First-principles data

- Ti3Mo2, (0001) film, about 9 Å thick ({111} on the underlying cubic axes), with Mn for the outermost Ti: MS0 work function φ 4.60 eV
- K$_2$SCl$_6$ (C2/m): HSE06 computed maximum bandgap in the neighbourhood of the Fermi energy 2.725 eV, computed E$_{LUMO}$ − E$_{HOMO}$ 2.725 eV
- NaCdSb (P4/nmm), copper substitutional on cadmium, 1 in 8: optB86b-vdW computed maximum bandgap in the neighbourhood of the Fermi energy 0.204 eV, computed E$_{LUMO}$ − E$_{HOMO}$ 0.000 eV
- MgSc2Hf (R-3m): SevenNet-0 (machine-learned potential) wavenumber of the lowest-lying optical phonon at the Brillouin zone centre (negative if imaginary) 54.04 cm^-1
- Al$_2$Se$_2$Te (I4$_1$md): PBEsol cell volume per atom 27.9 A^3/atom
- CaNi$_2$In$_2$ (010) (C2/m), 9.9 Å film: PBEsol work function φ 3.85 eV
- CaIrPtSi$_2$ (100) (P4/nmm), 4.1 Å film: HSE06 computed band gap E$_g$ 0.00 eV
- Fe$_3$Co$_2$Ni (11-20) (P3m1), 7.3 Å film: HISS (remark: not the ground state) work function φ 3.96 eV